Simulation summary

compound & symmetry & case & functional & remark & result \\
\hline
gas-phase DEA pathway of Ni(C$_{2}$H$_{4}$)(CO) with Ni(CO)⁻ as the ionic fragment and C$_{2}$H$_{4}$ as the neutral fragment & - & - & B2GP-PLYP-D3(BJ)//ωB97X-D3(BJ) & not checked against measurements & thermochemical threshold energy at 0 K 1.10 eV \\
diamond cubic silicon & - & $\mathrm{Cr_{Si}}$, charge -1, spin 3/2, about C3v symmetry, nucleus: Si with 4 Si at 2.36 Å, 5.95 Å from the atom with the most spin, mean of 6 alike & DD-PBE0 on HSE06 geometries & the isotropic part lacks core polarization & isotropic ²⁹Si hyperfine coupling a 2.53 MHz; axial ²⁹Si hyperfine coupling b (A∥ = a + 2b) 0.43 MHz \\
reaction CH$_{2}$CH(CH)O* + O* → CH$_{2}$CH(C)O* + OH* on the Mo(321) surface & - & - & rev-vdW-DF2 & - & C-H distance in the transition state (breaking bond) 1.59 Å; H-O distance in the transition state (forming bond) 1.25 Å; magnitude of the transition state's imaginary frequency (rigid slab) 1482 cm-1; net Bader charge on the adsorbate in the transition state -2.66 e; zero-point correction to the forward barrier -0.16 eV \\
a-SiO$_{2}$ with a surface OH coverage of 4.1 per nm² & - & reaction O-H* + Ru(tmm)(CO)3 → O-Ru(CO)3(tmm·H)* (Ru(tmm)(CO)3 = tricarbonyl(trimethylenemethane)ruthenium) at a full inhibitor layer of CF3COOH (bound by CF3COOH + OH* → C2O2F3* + H2O; 3.4 per nm²), surface cell area 1.45 nm² & ωB97M-V//r2SCAN+rVV10 & not checked against measurements; one patch of a glass that a learned potential made; the slab has a lower form & reaction energy (from the separated reactants to the adsorbed products) 0.91 eV \\
reaction NH3* → NH2* + H* on Ru(0001) precovered with 0.6 cymene per nm² & - & 1.59 nm² cell, cymene: p-cymene & optB88-vdW//rev-vdW-DF2 & the same calculation in rev-vdW-DF2 missed its lab check on clean surfaces' barriers; the clean surface's cell may differ in width & energy of the transition state less that on the clean surface, both relative to the gas 0.18 eV \\
amorphous InGaZnO$_{4}$ (a-InGaZnO$_{4}$) & - & O atom (bonded to 2 In, 1 Ga and 1 Zn at 1.93 to 2.25 Å), no defects, quench #4 & r2SCAN meta-GGA & such values missed their lab check; a learned potential made the glass & quadrupole coupling C_Q of ¹⁷O 2.30 MHz; field-gradient asymmetry η 0.42 \\
a-HfO$_{2}$ with a surface OH coverage of 6.7 per nm² & - & reaction BuNH2 → C4H10N* + H* (by N-H scission; BuNH2 = butylamine), surface cell area 1.19 nm² & optB88-vdW//r2SCAN+rVV10 & not checked against measurements; one patch of a glass that a learned potential made & reaction energy (from the separated reactants to the adsorbed products) -0.40 eV \\
silicon nitride & - & struck N lattice atom, one simulation in a 182-atom β-Si$_{3}$N$_{4}$ cell at 0 K, 20.6 eV transferred to an atom outside the threefold axes with 3 bonds to Si, momentum directed along [-0.17 0.03 0.14 1], 56° from the direction of a bonded neighbour, Si atom at forward distance 1.0 Å and lateral offset 1.4 Å & RPBE on r2SCAN geometries & not checked against measurements & potential energy over the perfect crystal's (at the trajectory's highest frame) 15.26 eV \\
polar Pca2₁ phase of HfO$_{2}$ with 12.5 cat.% Gd and 12.5 cat.% Ta & - & cell and ions relaxed to zero stress, single Hf$_{24}$Gd$_{4}$Ta$_{4}$O$_{64}$ SQS cell, single-domain state, 1 along the long axis, 3 along P measured from the fluorite phase & r2SCAN+rVV10 & not checked against measurements & piezoelectric constant e33 -1.71 C/m²; piezoelectric constant e31 -1.91 C/m²; piezoelectric constant e32 -1.59 C/m²; piezoelectric constant e15 -0.28 C/m²; piezoelectric constant e24 0.73 C/m² \\
amorphous Al2O3 on amorphous InGaZn4O7 & - & Zn atom (bonded to 4 O at 1.89 to 2.07 Å and 1 Zn at 2.70 Å; 3.2 Å from the defect's centre; 4.4 Å into the amorphous InGaZn4O7 from the interface) at C on O's site with added H (charge +3; 1.8 Å into the amorphous InGaZn4O7 from the interface) in a stack & HSE06 ΔSCF & atoms' shifts narrowly missed their lab check; one small model of the interface; includes a wider rearrangement of the stack; a lower structure may be missing & core-level Zn 2p binding-energy shift (relative to the same atom without the defect) 1.22 eV \\
amorphous In-Ga-Zn oxide (In:Ga:Zn = 10:1:1) & - & O atom (bonded to 4 In at 2.18 to 2.26 Å), defect-free, quenched sample 2 & HSE06 on r2SCAN geometries & such values missed their lab check; a learned potential made the glass & quadrupole coupling C_Q of ¹⁷O 3.22 MHz \\
an O vacancy with added H near the interface of amorphous Al2O3 on amorphous InGa3Zn2O8 & - & 1.1 Å into the amorphous InGa3Zn2O8 from interface 1 & HISS & one site in one model; a lower structure may be missing; the passivant doesn't stay bonded at the defect; includes a wider rearrangement of the stack; an unsure charge correction; not checked against measurements & passivation reaction energy (negative if exothermic) exchanging atoms with H2 molecules (Fermi level at mid-gap of amorphous InGa3Zn2O8) -2.28 eV \\
purple plague & Fm-3m & $\mathrm{Al_{i}}$ & PBEsol + defect scattering theory & not checked against measurements; spin-orbit coupling would change it & residual resistivity in the dilute limit 2.04 μΩ cm per at.% \\
bare W(110) surface & - & reaction EtI → C2H5* + I* (EtI = iodoethane), surface cell area 1.13 nm² & rev-vdW-DF2//r2SCAN+rVV10 & r2SCAN+rVV10 missed its lab check on barriers & activation barrier (from the adsorbed state) 0.20 eV; transition-state energy (relative to the separated reactants) -1.13 eV \\
polar orthorhombic (Pca21) HfO2 with Ce on 6.25% of the cation sites & - & (001) film at +2% biaxial strain, one quasi-random Hf30Ce2O64 cell & r2SCAN+rVV10 & - & density 9.999 g/cm³; effective polar phonon frequency 280 cm-1 \\
GaN(0001) with a full mixed monolayer on the first-layer Ga atoms (75% OH, 25% H$_{2}$O) & - & band of the scissor of OH2 bonded to Ga (the higher in wavenumber of 2 such; one mode per cell), 1.0 nm² surface cell & r2SCAN+rVV10 & the slab has an unscreened polarization field & harmonic wavenumber 1584 cm-1; harmonic wavenumber with D in place of H 1148 cm-1 \\
adlayer of MeCp on Hf/N-terminated HfN(100) & - & supercell area of 1.03 nm² & rev-vdW-DF2 & - & work function (1.0 per nm²) 2.96 eV; mean Bader charge per adsorbate (1.0 per nm²) -0.69 e; work function (1.9 per nm²) 3.07 eV; mean Bader charge per adsorbate (1.9 per nm²) -0.68 e \\
sublimation 1/2 Al2(dmae)2Cl4(s) → AlC4Cl2H10NO(g) & - & molecular solid in P21/c, primitive cell of 2 formula units, assumed to pack like the corresponding gallium compound & r2SCAN-D4//rev-vdW-DF2 & the same calculation in rev-vdW-DF2 missed its lab check on differences between like compounds & static sublimation energy (no vibrations) 170.6 kJ/mol; sublimation enthalpy at 298 K 163.9 kJ/mol \\
amorphous In-Ga-Zn oxide (In:Ga:Zn = 3:1:2) & - & metal atom (of those within 4 Å) whose 1s level changes most at an O vacancy (charge +2) & LAK on r2SCAN geometries & such values missed their lab check; a learned potential made the glass; some sites include a lasting rearrangement of the glass & size of the quadrupole coupling C_Q of ⁶⁷Zn (mean over 9 sites where that is Zn) 39.9 MHz; size of the quadrupole coupling C_Q of ⁶⁷Zn (lowest of 9 sites where that is Zn) 19.1 MHz; size of the quadrupole coupling C_Q of ⁶⁷Zn (highest of 9 sites where that is Zn) 55.3 MHz; scatter (1σ) of the size of the quadrupole coupling C_Q of ⁶⁷Zn (over 9 sites where that is Zn) 13.3 MHz; size of the quadrupole coupling C_Q of ⁶⁷Zn (mean over the 5 sites where it's bonded to 3 O) 49.4 MHz; size of the quadrupole coupling C_Q of ⁶⁷Zn (mean over the 4 sites where it's bonded to 4 O) 27.9 MHz \\
Ba-doped polar orthorhombic ZrO$_{2}$ (Pca2₁) with Ba on 3.12% of cation sites and charge-compensating vacancies on 1.56% of O sites & - & epitaxial constraint: polar phase (001), biaxial strain 0%, orientation of lowest energy for this phase, 1 SQS, Zr$_{31}$BaO$_{63}$ & r2SCAN+rVV10 & not checked against measurements & energy relative to the polar Pca21 film 0.0 meV per formula unit \\
alpha-alumina & - & interstitial P diffusion, path: the lowest for long-range travel, charge -1 & r2SCAN meta-GGA & a rival form or path lies close; not checked against measurements & migration barrier at a hydrostatic volume change of -1.5% 1.387 eV; migration barrier at a hydrostatic volume change of +1.5% 1.091 eV; migration barrier at -2% biaxial strain in the (001) plane 1.141 eV; migration barrier at +2% biaxial strain in the (001) plane 1.377 eV; migration barrier at -1% strain under uniaxial stress along [100] in the most favourable orientation 1.199 eV; migration barrier at +1% strain under uniaxial stress along [100] in the most favourable orientation 1.236 eV \\
reaction CH$_{2}$C(O)O* + O* → CHC(O)O* + OH* on the Ir(211) surface & - & - & harmonic transition-state theory on RPBE//rev-vdW-DF2 & - & log10 of the forward rate constant in s⁻¹ (200 °C, per site at unit coverages) -5.5; log10 of the forward rate constant in s⁻¹ (300 °C, per site at unit coverages) -2.3; log10 of the forward rate constant in s⁻¹ (400 °C, per site at unit coverages) 0.0; log10 of the backward rate constant in s⁻¹ (300 °C, per site at unit coverages) -0.4 \\
gas-phase reaction SnMe(OH)3 → SnMe(OH)2 + OH & - & - & PBE0-D3(BJ) & - & Sn-O distance to the leaving ligand in the reactant 1.962 Å; total Wiberg-Mayer bond order to the leaving ligand 0.73; relaxed force constant of the bond that breaks 320 N/m; Bader charge on the leaving ligand in the reactant -0.65 e; electronic dissociation energy to unrelaxed fragments 394 kJ/mol \\
bare Cu(111) surface & - & reaction [C4H4N]* + HfCp(NMe2)3 → NMe2* + [C4H4N]Hf(C5H5)(NMe2)2* (HfCp(NMe2)3 = (cyclopentadienyl)tris(dimethylamido)hafnium) at a full inhibitor layer of pyrrole (bound by pyrrole → C4H4N* + ½ H2; 4.0 per nm²), cell footprint 1.48 nm², gas pressure set to 10 Pa & transition-state theory on r2SCAN+rVV10 & not checked against measurements; a surface atom is drawn up, over an unknown barrier; from a constrained structure, not a true saddle; the product can fall back, so it assumes a further step that takes 1 s; with estimated vibrations & log10 of the net rate per site in s⁻¹, ignoring competing reactions (150 °C) -17.9; log10 of the net rate per site in s⁻¹, ignoring competing reactions (250 °C) -17.5; log10 of the net rate per site in s⁻¹, ignoring competing reactions (350 °C) -17.1 \\
gas-phase Mo(CO)2⁺ production via e⁻ + Mo(CO)3 → Mo(CO)2⁺ + CO + 2e⁻ & - & - & r2SCAN-D4//ωB97X-D3(BJ) & not checked against measurements & thermochemical threshold energy at 0 K 10.12 eV \\
TaN & P-6m2 & interstitial B, most stable site, B taken from B2H6 with release of H2 & RPBE on rescaled r2SCAN geometries & not checked against measurements & solution energy (without zero-point energy) 5.16 eV; solution energy (with zero-point energy from r2SCAN) 4.86 eV \\
monoclinic (P21/c) Hf0.5Zr0.5O2 with Er on 6.25% of the cation sites and compensating vacancies on 1.56% of the O sites & - & clamped to the polar phase's (111) plane at +2% biaxial strain, in its own lowest orientation, one quasi-random Hf15Zr15Er2O63 cell & r2SCAN+rVV10 & not checked against measurements & shortest edge of the pseudocubic cell 4.982 Å; middle edge of the pseudocubic cell 5.133 Å; longest edge of the pseudocubic cell 5.326 Å \\
ZrO$_{2}$ (Pca2₁) doped with Ti at 9.38% of the cation sublattice & - & zero stress, one Zr$_{29}$Ti$_{3}$O$_{64}$ SQS supercell, coherent switching path through the t-phase & r2SCAN+rVV10 & this method missed its lab check; real films switch at far lower fields & intrinsic coercive field from the path's steepest slope (forward) 7.0 MV/cm; intrinsic coercive field from the path's steepest slope (backward) 9.4 MV/cm \\
CF$_{2}$Br⁻ + CF$_{2}$Br channel of DEA to gaseous CF$_{2}$BrCF$_{2}$Br & - & parent molecule: 1,2-dibromotetrafluoroethane & r2SCAN-D4//ωB97X-D3(BJ) & not checked against measurements & thermochemical threshold energy at 0 K 1.25 eV \\
cation-deficient rocksalt AlN with 6.25% Hf and 2.08% compensating vacancies on the cation sublattice & - & unstressed, disorder represented by a single Al$_{44}$Hf$_{3}$N$_{48}$ quasirandom cell & r2SCAN+rVV10 & not checked against measurements & lattice constant a 4.082 Å \\
gaseous AsMe2(SMe) & - & name: (methanethiolato)dimethylarsine & B2GP-PLYP-D3(BJ)//ωB97X-D3(BJ) & not checked against measurements; the ion is at best metastable & adiabatic electron affinity -0.24 eV; anion vertical detachment energy 0.95 eV \\
bare CoSi2(111), ending in a Si-Co-Si trilayer & - & O atom (bonded to C, and to Si of the surface; O-C 1.39 Å, O-surface Si 1.75 Å) of intact adsorbed W(CO)6, coverage 0.91 per nm² & PBEsol ΔSCF on r2SCAN+rVV10 geometries & its lab check passed, but had no case like this; partly dissociated, with a bond stretched by over 18%; at best metastable, as a reacted form is lower & core-level O 1s binding energy (from the Fermi level, calibrated to one measured line) 531.12 eV \\